Computed values

We ran detailed balance with unit sticking on optB88-vdW//rev-vdW-DF2 on HiPr-amd adsorbed on Si-terminated NiSi2(111) (HiPr-amd: N,N'-diisopropylacetamidine) (remark: the same calculation in rev-vdW-DF2 missed its lab check on binding energies) and found that its log10 k_des(200 °C) in s⁻¹ is 3.8, its log10 k_des(300 °C) in s⁻¹ is 6.5 and its log10 k_des(400 °C) in s⁻¹ is 8.3.
When Mo(CO)6 adsorbed on a full inhibitor layer of 1,2,4-triazole (bound by triazole + OH* → C2H2N3* + H2O; 3.4 per nm²), less one molecule per cell, on amorphous SiO2 with 4.1 OH per 100 Å² of surface (1.45 nm² cell, gas at 10 Pa) is calculated with transition-state theory on optB88-vdW//r2SCAN+rVV10 (remark: not checked against measurements; one patch of a glass that a learned potential made; the slab has a lower form; with estimated vibrations), the log10 of the equilibrium fractional coverage by the intact molecule at 250 °C, ignoring reactions is -5.1.